First-principles data

Sn3TaS8 in P-3m1, #164 was studied in DFT (LDA) (remark: doubtful: it includes the strain energy of another functional's geometry), where its ΔEf equals -0.64 eV atom⁻¹.

Within PBEsol+SOC, InRh2Pu2 in P4/mbm, #127 (+4.5% [110]/[001] shear strain) is found to have a theoretical E_gap of 0.00 eV.